{"formula": "low-cristobalite SiO₂(101) (single-silanol coverage: 4.9 nm⁻²)", "case": "band of the bend of OH bonded to Si (mixed with the Si-O stretch of OH bonded to Si; motion of the slab's own bonds; the lower in wavenumber of 2 such; 4 modes per cell) at the reacting site after the step O-H* + HfCp2Cl2 → O-Hf(C5H5)2Cl* + HCl, cell covering 1.6 square nanometres", "xc": "r²SCAN+rVV10", "remark": "the product may have lower forms", "weight of the assigned motion in the band [%]": 51}